crystal, space group, case, method, remark, result
Y3ScO6, Ia-3, -, r²SCAN, -, total magnetic moment per atom 0.00 Bohr magnetons per atom
cubic Cr2Hf, #227, ISPIN = 1, r²SCAN, -, bulk modulus B0 202 GPa
rhombohedral InSbSeZn, #160, -, GW (G₀W₀@HSE06), -, calculated band gap 0.35 eV
Nb2PdSe6, C2/m, -, r²SCAN, -, calculated band gap 0.00 eV
CSTi2 MAX phase, -, -, r²SCAN, -, total magnetic moment per atom 0.00 Bohr magnetons per atom
trigonal Co2CuGe2, #156, (01-12)-oriented surface, r²SCAN, -, surface energy 1.45 J m⁻²
B2 OsTi, #221, (310)-oriented surface, r²SCAN, -, surface energy 3.49 J m⁻²
tetragonal Bi2NiO6, #136, -, r2SCAN+U, not an altermagnet, current spin polarization along the optimal direction 0.00 %; maximum altermagnetic splitting ΔE_max 0.00 eV; avg. altermagnetic splitting ΔE_avg 0.000 eV